{"formula": "polar orthorhombic (Pca21) Hf₀.₅Zr₀.₅O₂ with Sc on 12.5% of the cation sites and compensating vacancies on 3.12% of the O sites", "case": "(001)-oriented film at +2% biaxial strain, single Hf₁₄Zr₁₄Sc₄O₆₂ special quasirandom structure", "xc": "r2SCAN+rVV10", "effective CN of Sc": 6.0, "d_mean(Sc), bond length [Å]": 2.145, "effective CN of Hf": 6.5, "d_mean(Hf), bond length [Å]": 2.138, "effective CN of Zr": 6.3, "d_mean(Zr), bond length [Å]": 2.145}